First-principles data

We ran PBE0-D3(BJ) on r2SCAN+rVV10 geometries on the reaction Si-N + H2O → Si-OH + H-N of one molecule with one Si-N bond in amorphous SiN:H network in which H makes up 20% of the atoms (Si₄₄N₆₂H₂₆ cell) (at one 1.76 Å bond picked as typical, with the attacked Si bonded to 4 N, and the leaving N to 3 Si at angles of 120° and 122° to the bond) (remark: not checked against measurements; the glass is a bond-switching model) and found that its relative energy ΔE of the reactant complex (free gas + empty glass = 0) is -0.36 eV. When the reaction P-O + NH3 → P-NH2 + H-O of one molecule with one P-O bond in PSG with a 1:8 P:Si atomic ratio (modeled as Si₃₂P₄O₇₄) (at one 1.57 Å bond picked as typical, with the attacked P bonded to 4 O, and the leaving O to 1 P and 1 Si at an angle of 134° to the bond) is calculated with PBE0-D3(BJ) on r2SCAN+rVV10 geometries (remark: not checked against measurements; the glass is a bond-switching model), the relative energy ΔE of the reactant complex (free gas + empty glass = 0) is -0.41 eV. When the reaction Si-O + HBr → Si-Br + H-O of one molecule with one Si-O bond in amorphous Si2N2O (at one 1.64 Å bond picked as typical, with the attacked Si bonded to 1 O and 3 N, and the leaving O to 2 Si at an angle of 126° to the bond) is calculated with r2SCAN on r2SCAN+rVV10 geometries (remark: not checked against measurements; a learned potential made the glass), the relative energy ΔE of the reactant complex (free gas + empty glass = 0) is 0.69 eV. We ran PBE0-D3(BJ) on r2SCAN+rVV10 geometries on the reaction Si-CH3 + NH3 → Si-NH2 + CH4 of one molecule with one Si-CH3 bond in hydrogenated amorphous silicon carbon nitride (SiCN:H) with 39 at.% H (model composition Si₃₆N₂₂C₂₈H₅₄) (at one 1.87 Å bond picked as typical, with the attacked Si bonded to 1 N and 3 C, and the leaving C to 3 H and 1 Si at angles of 105°, 113° and 116° to the bond) (remark: not checked against measurements; the glass is a bond-switching model) and found that its relative energy ΔE of the reactant complex (free gas + empty glass = 0) is 1.33 eV. We ran rev-vdW-DF2 on r2SCAN+rVV10 geometries on the reaction Si-Si + HF → Si-F + H-Si of one molecule with one Si-Si bond in a-SiOₓ (x = 1.5, Si₄₄O₆₆ model) (at one 2.42 Å bond picked for a low transition state, with the attacked Si bonded to 2 O and 2 Si, and the leaving Si to 2 O and 2 Si at angles of 101°, 105° and 125° to the bond) (remark: not checked against measurements; the glass is a bond-switching model) and found that its relative energy ΔE of the reactant complex (free gas + empty glass = 0) is -0.34 eV. When the reaction B-N + H2 → B-H + H-N of one molecule with one B-N bond in sp²-hybridized amorphous BN (at one 1.44 Å bond picked as typical, with the attacked B bonded to 3 N, and the leaving N to 3 B at angles of 110° and 119° to the bond) is calculated with r2SCAN on r2SCAN+rVV10 geometries (remark: not checked against measurements; the glass is a bond-switching model), the relative energy ΔE of the reactant complex (free gas + empty glass = 0) is 0.05 eV. When the reaction Si-C + H2O → Si-OH + H-C of one molecule with one Si-C bond in amorphous Si₄₀C₄₄H₆₀ (SiC:H, [H] = 42 at.%) (at one 1.91 Å bond picked for a low product, with the attacked Si bonded to 1 H and 3 C, and the leaving C to 1 H and 3 Si at angles of 101°, 103° and 131° to the bond) is calculated with r2SCAN+rVV10 (remark: not checked against measurements; the glass is a bond-switching model), the relative energy ΔE of the reactant complex (free gas + empty glass = 0) is -0.22 eV. We ran r2SCAN+rVV10 on the reaction Si-O + H2O → Si-OH + H-O of one molecule with one Si-O bond in a-SiO₂ with OH:Si = 1:6 (Si₃₆O₇₅H₆ cell) (at one 1.62 Å bond picked as typical, with the attacked Si bonded to 4 O, and the leaving O to 2 Si at an angle of 142° to the bond) (remark: not checked against measurements; the glass is a bond-switching model) and found that its relative energy ΔE of the reactant complex (free gas + empty glass = 0) is -0.74 eV. When the reaction P-O + HF → P-F + H-O of one molecule with one P-O bond in borophosphosilicate glass (BPSG) with 3 B and 2 P atoms per 14 Si atoms (Si₂₈B₆P₄O₇₅ cell) (at one 1.57 Å bond picked as typical, with the attacked P bonded to 4 O, and the leaving O to 1 P and 1 Si at an angle of 134° to the bond) is calculated with PBE0-D3(BJ) on r2SCAN+rVV10 geometries (remark: not checked against measurements; the glass is a bond-switching model), the relative energy ΔE of the reactant complex (free gas + empty glass = 0) is -0.52 eV. When the reaction Mg-O + H2O → Mg-OH + H-O of one molecule with one Mg-O bond in amorphous MgSiO3 (at one 3.04 Å bond picked as typical, with the attacked Mg bonded to 5 O, and the leaving O to 2 Si at angles of 77° and 149° to the bond) is calculated with r2SCAN on r2SCAN+rVV10 geometries (remark: not checked against measurements; a learned potential made the glass; other bonds change too; the search is unsure in glasses with a metal; counted from a lower form of the glass), the relative energy ΔE of the reactant complex (free gas + empty glass = 0) is -0.73 eV. When the reaction Ta-O + H2O → Ta-OH + H-O of one molecule with one Ta-O bond in Ta₂O₅ in the amorphous state (at one 1.85 Å bond picked for a low transition state, with the attacked Ta bonded to 5 O, and the leaving O to 2 Ta at an angle of 134° to the bond) is calculated with rev-vdW-DF2 on r2SCAN+rVV10 geometries (remark: not checked against measurements; a learned potential made the glass; other bonds change too; the search is unsure in glasses with a metal), the relative energy ΔE of the reactant complex (free gas + empty glass = 0) is -0.89 eV. When the reaction B-N + NH3 → B-NH2 + H-N of one molecule with one B-N bond in amorphous SiBCN with 8% H (modelled as Si28B24N54C8H10) (at one 1.58 Å bond picked as typical, with the attacked B bonded to 3 N, and the leaving N to 3 B and 1 Si at angles of 103°, 106° and 136° to the bond) is calculated with r2SCAN+rVV10 (remark: not checked against measurements; the glass is a bond-switching model; other bonds change too; this glass's gap and easiest reactions may be those of defects), the relative energy ΔE of the reactant complex (free gas + empty glass = 0) is -0.33 eV. We ran PBE0-D3(BJ) on r2SCAN+rVV10 geometries on the reaction Si-O + HCl → Si-Cl + H-O of one molecule with one Si-O bond in hybrid organosilica glass (SiCOH) with CH₂ substituted for one in four bridging oxygens (simulation cell Si₃₂C₁₆O₄₈H₃₂) (at one 1.63 Å bond picked for a low product, with the attacked Si bonded to 3 O and 1 C, and the leaving O to 2 Si at an angle of 148° to the bond) (remark: not checked against measurements; the glass is a bond-switching model) and found that its relative energy ΔE of the reactant complex (free gas + empty glass = 0) is -0.14 eV. When the reaction Si-O + H2 → Si-H + H-O of one molecule with one Si-O bond in amorphous SiOCN containing 11 atomic percent hydrogen (modeled as Si₄₀O₄₀N₁₈C₁₀H₁₄) (at one 1.67 Å bond picked for a low transition state, with the attacked Si bonded to 3 O and 1 C, and the leaving O to 2 Si at an angle of 158° to the bond) is calculated with PBE0-D3(BJ) on r2SCAN+rVV10 geometries (remark: not checked against measurements; the glass is a bond-switching model), the relative energy ΔE of the reactant complex (free gas + empty glass = 0) is -0.17 eV. We ran PBE0-D3(BJ) on r2SCAN+rVV10 geometries on the reaction Al-N + NH3 → Al-NH2 + H-N of one molecule with one Al-N bond in amorphous AlN (at one 1.9 Å bond picked as typical, with the attacked Al bonded to 4 N, and the leaving N to 4 Al at angles of 112°, 116° and 121° to the bond) (remark: not checked against measurements; a learned potential made the glass; other bonds change too; the search is unsure in glasses with a metal) and found that its relative energy ΔE of the reactant complex (free gas + empty glass = 0) is 3.70 eV. When the reaction Si-O + H2O → Si-OH + H-O of one molecule with one Si-O bond in amorphous silicon oxycarbide with 9% C and no H (modelled as Si42C10O64) (at one 1.63 Å bond picked as typical, with the attacked Si bonded to 3 O and 1 C, and the leaving O to 2 Si at an angle of 139° to the bond) is calculated with r2SCAN on r2SCAN+rVV10 geometries (remark: not checked against measurements; the glass is a bond-switching model; other bonds change too), the relative energy ΔE of the reactant complex (free gas + empty glass = 0) is 0.68 eV. We ran r2SCAN on r2SCAN+rVV10 geometries on the reaction Si-N + H2 → Si-H + H-N of one molecule with one Si-N bond in SiN:H (Si-rich, amorphous, H content 13 at.%, model Si₅₂N₅₆H₁₆) (at one 1.79 Å bond picked for a low product, with the attacked Si bonded to 3 N and 1 Si, and the leaving N to 3 Si at angles of 111° and 128° to the bond) (remark: not checked against measurements; the glass is a bond-switching model) and found that its relative energy ΔE of the reactant complex (free gas + empty glass = 0) is 0.28 eV. When the reaction Si-H + HF → Si-F + H2 of one molecule with one Si-H bond in hydrogenated amorphous silicon carbon nitride (SiCN:H) with 21 at.% H (model composition Si₄₆N₃₂C₂₆H₂₈) (at one 1.49 Å bond picked for a low transition state, with the attacked Si bonded to 1 H, 1 N and 2 C, and the leaving H to 1 Si) is calculated with r2SCAN+rVV10 (remark: not checked against measurements; the glass is a bond-switching model; other bonds change too; this glass's gap and easiest reactions may be those of defects), the relative energy ΔE of the reactant complex (free gas + empty glass = 0) is -0.45 eV. We ran PBE0-D3(BJ) on r2SCAN+rVV10 geometries on the reaction Si-O + H2O → Si-OH + H-O of one molecule with one Si-O bond in amorphous SiO2 of low density (at one 1.63 Å bond picked as typical, with the attacked Si bonded to 4 O, and the leaving O to 2 Si at an angle of 127° to the bond) (remark: not checked against measurements; the glass is a bond-switching model) and found that its relative energy ΔE of the reactant complex (free gas + empty glass = 0) is -0.44 eV. We ran PBE0-D3(BJ) on r2SCAN+rVV10 geometries on the reaction Si-O + HF → Si-F + H-O of one molecule with one Si-O bond in porous organosilica glass (SiCOH) with Me/Si = 2/3 (simulation cell: Si₂₇C₁₈O₄₅H₅₄) (at one 1.63 Å bond picked as typical, with the attacked Si bonded to 3 O and 1 C, and the leaving O to 2 Si at an angle of 133° to the bond) (remark: not checked against measurements; the glass is a bond-switching model) and found that its relative energy ΔE of the reactant complex (free gas + empty glass = 0) is -0.38 eV. When the reaction B-O + HF → B-F + H-O of one molecule with one B-O bond in borosilicate glass (BSG) with 4 B atoms per 15 Si atoms (Si₃₀B₈O₇₂ cell) (at one 1.37 Å bond picked for a low transition state, with the attacked B bonded to 3 O, and the leaving O to 1 B and 1 Si at an angle of 124° to the bond) is calculated with r2SCAN+rVV10 (remark: not checked against measurements; the glass is a bond-switching model), the relative energy ΔE of the reactant complex (free gas + empty glass = 0) is -0.59 eV. When the reaction Si-Si + HF → Si-F + H-Si of one molecule with one Si-Si bond in a-SiOₓ (x = 1.75, Si₄₀O₇₀ model) (at one 2.37 Å bond picked for a low transition state, with the attacked Si bonded to 3 O and 1 Si, and the leaving Si to 3 O and 1 Si at angles of 107°, 110° and 112° to the bond) is calculated with r2SCAN on r2SCAN+rVV10 geometries (remark: not checked against measurements; the glass is a bond-switching model), the relative energy ΔE of the reactant complex (free gas + empty glass = 0) is -0.38 eV. When the reaction Ti-O + H2 → Ti-H + H-O of one molecule with one Ti-O bond in TiO₂ in the amorphous state (at one 1.83 Å bond picked for a low transition state, with the attacked Ti bonded to 6 O, and the leaving O to 2 Ti at an angle of 146° to the bond) is calculated with r2SCAN+rVV10 (remark: not checked against measurements; a learned potential made the glass; the search is unsure in glasses with a metal), the relative energy ΔE of the reactant complex (free gas + empty glass = 0) is 0.30 eV. We ran r2SCAN+rVV10 on the reaction Al-O + H2O → Al-OH + H-O of one molecule with one Al-O bond in MgAl₂O₄ in the amorphous state (at one 1.84 Å bond picked for a low transition state, with the attacked Al bonded to 5 O, and the leaving O to 2 Al and 1 Mg at angles of 94° and 141° to the bond) (remark: not checked against measurements; a learned potential made the glass; other bonds change too; the search is unsure in glasses with a metal) and found that its relative energy ΔE of the reactant complex (free gas + empty glass = 0) is -0.70 eV.